DFT results

DFT-r2SCAN run on Ba3Rh4Zn2 (space group C2/m, no. 12) finished: reflection dip wavelength λ_dip = 490 nm, reflectance at the dip minimum = 48 %